Within GGA-PBEsol, RhGe2 (Pnnm) is found to have a mean atomic volume of 16.6 A^3/atom.
CsSrH2F (P4/mmm) was studied in PET-MAD-S 1.6+D3(BJ) (machine-learned potential), where its mean atomic volume equals 22.0 A^3/atom.